Computed values

According to B3LYP, Mn3Si (space group Fm-3m, cubic) has a spin moment of Mn of 3.99 μB. Experimentally, it has an ordered moment of 1.7 μB (DO3, for Mn, B site, neutron diffraction).